Calculated properties

HfNbWC3 (P3m1), (11-20) surface, 4.7 Å film | vdW-DF2 | DOS within ~0.2 eV of E_F 0.655 states/eV per atom
CoPdSi₄ (R3̄m) | r²SCAN | DOS within ~0.2 eV of E_F 0.172 states/eV per atom